First-principles data

Formula & Case & Theory & Remark & Result \\
\hline
SnO2 (P42/mnm) with Ti on 2.08% of the Sn sites (5.7×10²⁰ cm⁻³) & periodic array of neutral dopants, at the undoped r2SCAN lattice, no spin-orbit coupling & r²SCAN & not checked against measurements & E$_V$(doped) − E$_V$(undoped) with the host cores aligned 0.017 eV; spectral weight retained by the valence band edge 99 %; Ti share of the VB edge 0.0 %; doping-induced conduction band edge shift (aligned at the host cores) 0.070 eV; retained spectral weight at the conduction band minimum (CBM) 97 %; percentage contribution of titanium to the conduction band minimum (CBM) 0.4 % \\
fluorinated In$_2$O$_3$(111) surface of the bixbyite phase at a F coverage of 3.4 nm⁻² & reaction In* + F* + C2H6(g) → In(C2H5)* + HF(g) at a top In atom (originally bonded to 3 O and 3 F), 1.78 nm² cell & HSE06-D3(BJ)//r²SCAN+rVV10 & not checked against measurements; a state may be metastable & ligand-uptake reaction energy 1.85 eV \\